formula	symmetry	case	functional	remark	result
diamond cubic Si	Fd-3m	vacancy of Si next to a vacancy of Si, charge -1, spin 1/2, about Cs symmetry, nucleus: Si with 4 Si at 2.36 Å, 9.69 Å from the atom with the most spin	HSE06	the ground state is unsure; may not be the lowest state of this charge; may be spin-contaminated; not the lowest state that a search found	atomic spin population (Voronoi partitioning) -0.031 electrons; PAW-sphere s spin population of the atom -0.003 electrons; p-orbital spin population in the atom's PAW sphere -0.011 electrons; d-orbital spin population in the atom's PAW sphere -0.001 electrons
4H-SiC	-	(O_{i} + C_{i}) complex, 4H polytype, charge -1, spin 1/2, about Cs symmetry, nucleus: Si with 4 C at 1.83 to 1.89 Å, 2.61 Å from the atom with the most spin, mean of 2 alike	DD-PBE0 on HSE06 geometries	-	atomic spin population (Voronoi partitioning) 0.038 electrons
low quartz (SiO2)	-	(v_{O} + As_{Si}) complex, charge 0, spin 1/2, about C1 symmetry, nucleus: Si with 3 O at 1.62 to 1.63 Å, with the most spin	DD-PBE0 on HSE06 geometries	-	atomic spin population (Voronoi partitioning) 0.532 electrons
monoclinic HfO2	P21/c	interstitial Co, charge +1, spin 1, about Ci symmetry, nucleus: Hf with 7 O at 2.08 to 2.26 Å and 1 Co at 2.48 Å, 2.48 Å from the atom with the most spin, mean of 2 alike	DD-PBE0 on HSE06 geometries	-	atomic spin population (Voronoi partitioning) -0.025 electrons
zinc blende Si0.5Ge0.5	-	(H_{i} + C_{Si}) complex, an ordered alloy, charge 0, spin 1/2, about C3v symmetry, nucleus: Ge with 4 Si at 2.39 to 2.40 Å, 7.54 Å from the atom with the most spin, mean of 3 alike	PBEsol on HSE06 geometries	-	atomic spin population (Voronoi partitioning) 0.008 electrons
beta-Si3N4	P63/m	Cr_{Si}, charge -1, spin 3/2, about Cs symmetry, nucleus: Si with 4 N at 1.70 to 1.75 Å, 3.13 Å from the atom with the most spin, mean of 2 alike	r²SCAN on HSE06 geometries	-	atomic spin population (Voronoi partitioning) 0.010 electrons